Calculated properties

Crystal & Case & Method & Remark & Result \\
\hline
hydroxylated m-HfO$_2$(001), OH_br density = 7.6 nm⁻² (br = bridging) & reaction O-H* + ZrCp(NMe2)3 → O-Zr(C5H5)(NMe2)2* + HNMe2 (first ligand exchange), 1.06 nm² simulation cell & rev-vdW-DF2//r2SCAN+rVV10 & r2SCAN+rVV10 missed its lab check on barriers; a lower path may exist; crowded by its periodic images; includes a rearrangement after desorption & overall energy barrier including desorption (largest rise from any state to a later one) 0.11 eV \\
Cl-covered Rh(111) (4.0 Cl atoms per nm² on the terrace) & etch step *RhCl + *Cl → RhCl2(g) (the Rh is an adatom, and takes Cl from the terrace), in-plane supercell area: 0.99 nm2 & RPBE//r2SCAN+rVV10 & not checked against measurements; a higher saddle may lie on the way; its electronic state is in doubt; r2SCAN+rVV10's magnetism here may be an artefact; the open-shell product is less sure & overall barrier including desorption (largest rise from any state to a later one) 2.40 eV \\
α-cristobalite SiO2(101) with 4.9 single silanols per nm² & reaction O-H* + Sn(NMe2)4 → O-Sn(NMe2)3* + HNMe2 (first ligand exchange), 1.63 nm² cell & HSE06-D3(BJ)//r2SCAN+rVV10 & r2SCAN+rVV10 missed its lab check on barriers; no saddle was found; the barrier from the intact adsorbed state is unknown & overall energy barrier including desorption (largest rise from any state to a later one) 0.50 eV \\
(111) surface of silicon with one F atop every top-layer Si atom & etch step (*Si)3Si• + CF3I(g) → (*Si)3SiI + CF3(g) (the dangling bond taking I from CF3I), in-plane supercell area: 1.15 nm2 & RPBE//r2SCAN+rVV10 & r2SCAN+rVV10 missed its lab check on barriers; no saddle was found; semilocal DFT tends to lower or remove radicals' barriers; the barrier from the intact adsorbed state is unknown & overall barrier including desorption (largest rise from any state to a later one) 0.00 eV \\
inward diffusion of C at the Ir(100) surface & 1.7 C atoms/nm², from its most stable site up to 2.15 Å deep to that 2.15 to 4.3 Å deep & r2SCAN+rVV10 on rescaled rev-vdW-DF2 geometries & the real surface reconstructs, unlike this one & zero-point-exclusive overall barrier height 1.90 eV \\